r2SCAN meta-GGA gives an O atom (bonded to 2 Ga and 1 Zn; 2.43 Å from the defect) at interstitial H (charge -1; as a hydroxyl; nearest metals Zn at 2.5 Å, Zn at 2.5 Å, Ga at 2.7 Å, In at 2.9 Å and Ga at 3.0 Å) in InGaZnO4 in the amorphous phase (remark: such values missed their lab check; a learned potential made the glass; it may ionize in a larger cell; metals trap two of the electrons, and in HSE06 such forms are almost never as stable as charge +1) a ¹⁷O quadrupole coupling constant (C_Q) of -5.48 MHz and a η (EFG) of 0.63.